Simulation summary

Task: estimate the r2SCAN-D4//ωB97X-D3(BJ) result for gaseous IrBr3 (name: iridium tribromide) (remark: not checked against measurements).
Answer: vertical ionization energy 8.86 eV and vertical electron affinity 2.91 eV

Task: estimate the r2SCAN ΔSCF result for an In atom (neighbours O at 2.09, 2.10, 2.14, 2.23, 2.26 and 2.51 Å; nearest metal Ga at 2.99 Å; 2.77 Å from the defect) at interstitial H (charge +1; as a hydroxyl; nearest metals Ga at 2.3 Å, Zn at 2.5 Å, Zn at 2.7 Å, In at 2.8 Å and In at 3.5 Å) in a-InGaZnO$_{4}$ cooled at a rate of 270 × 10¹² K/s (remark: not checked against measurements; a learned potential made the glass; includes a lasting rearrangement of the glass; without the cell's charged background, about 0.2 eV higher per unit of positive charge).
Answer: core-level In 3d binding-energy shift (relative to its element's mean in the defect-free film) 0.05 eV

Task: estimate the r2SCAN ΔSCF on HSE06 geometries result for an O atom (bonded to 2 Ge at 1.73 Å with an angle of 154°; 4.9 Å into the amorphous GeO2 from the interface) in a stack of GeO2 on Ge(001) (model 2) (remark: atoms' shifts narrowly missed their lab check; one small model of the interface).
Answer: core-level O 1s binding-energy shift (relative to the mean line inside the amorphous GeO2) 0.12 eV

Task: estimate the r2SCAN-D4//ωB97X-D3(BJ) result for dissociative electron attachment to gas-phase Ba(OH) giving OH⁻ and Ba (remark: not checked against measurements).
Answer: thermochemical threshold energy at 0 K 3.18 eV

Q: What does rev-vdW-DF2 give for the band of the Ge-O stretch of O bonded to Ge and Hf (mixed with the Hf-O stretch of O bonded to Ge and Hf; the higher in wavenumber of 2 such; one mode per cell) at the reacting site after the step O-H* + Hf(NMe2)4 → O-Hf(NMe2)3* + HNMe2 on Ge(100)-(2×1) surface made up of H–Ge–Ge–OH dimers with all OH groups on one side of the row (slab model with a cell area of 1.3 nm²) (remark: the product may have lower forms)?
A: The mean length of the stretching bonds is 1.786 Å.

Task: estimate the a mean-field microkinetic model on RPBE//rev-vdW-DF2 (worse than guessing on published processes) result for thermal ALD of Mo on Mo(110) from MoH2(EtCp)2, then NH3, then H2 (doses: 10 Pa for 2 s then 100 Pa for 10 s then 100 Pa for 10 s, with 5 s purges) (remark: this model missed its lab check; the precursor already loosens a ligand as it lands; the model has no sink for the precursor's carbon, so any that stays limits growth; self-limited growth, with solid Mo2C favoured; growth that counts as self-limited may still rise with the dose).
Answer: net Mo growth per cycle (200 °C) 0.89 atoms/nm²

Q: What does r2SCAN+rVV10 give for tetragonal (P42/nmc) HfO2 with Al on 6.25% of the cation sites and compensating vacancies on 1.56% of the O sites (clamped to the polar phase's (111) plane at -2% biaxial strain, in its own lowest orientation, one quasi-random Hf30Al2O63 cell) (remark: the tetragonal cell is distorted, and is tetragonal only on average)?
A: The mean Born effective charge of Al is 3.09 e, the mean Born effective charge of Hf is 5.16 e and the mean Born effective charge of O is -2.55 e.

Task: estimate the r2SCAN result for a free-standing [100] NW (diameter 0.47 nm) of ruthenium monosilicide (RuSi) [Pm$\bar{3}$m] (modeled as a periodic Ru$_{2}$Si$_{2}$ cell of 4 atoms).
Answer: share of the bulk's bonds lost in the ideal cut (bonds of up to 3.03 Å) 50 % and share of undercoordinated atoms in the ideal cut 100 %

Task: estimate the rev-vdW-DF2//r2SCAN+rVV10 result for the reaction AlMe3 → C3H8Al* + H* (by C-H scission; AlMe3 = trimethylaluminium) at a full inhibitor layer of (dimethylamino)trimethylsilane (bound by SiMe3(NMe2) → SiC5H14N* + ½ H2; 2.0 per nm²) on clean W(110) (1.48 nm² periodic slab model) (remark: not checked against measurements; other bonds change too).
Answer: reaction energy (from the separated reactants to the adsorbed products) -2.09 eV

Task: estimate the ωB97X-D3(BJ) result for the transition state of the gas-phase protolysis Pt(MeCp)(CH3)3 + HI → Pt(MeCp)(CH3)2I + CH4 (reaction step 2 of 2 on the singlet potential energy surface).
Answer: H-C distance (bond that the reaction forms) 1.13 Å and H-C Mayer bond order (bond that the reaction forms) 0.78

Task: estimate the r2SCAN + T-matrix and Boltzmann transport result for N on O's site in wurtzite BeO [P63mc] (charge -1, no free-carrier scattering, averaged over directions) (remark: this method missed its lab check on dopants that give free carriers; the defect's scattering is probably a little low; the change in the bonds probably reaches beyond the atoms calculated).
Answer: threshold defect concentration (lowering the lattice thermal conductivity at 300 K by 10%) 5.6e+19 cm⁻³ and threshold defect concentration (lowering the lattice thermal conductivity at 300 K by 50%) 1e+21 cm⁻³

Task: estimate the ωB97M-V/SMD//B3LYP-D4 result for the first transition state in the aqueous cleavage of the Si-N bond of SiCl(OH)2-NHSiH3 (a cluster model of nitride with leftover Cl) by F⁻ (3 further explicit waters, etchant at 1 mol/L, associative path; at this point: Si-F forms).
Answer: Si-N Wiberg bond order (bond to the leaving group) 0.79, intrinsic atomic orbital charge on the central Si 1.73 e, intrinsic atomic orbital charge on the leaving N -1.19 e and Si-F Wiberg bond order (forming bond) 0.13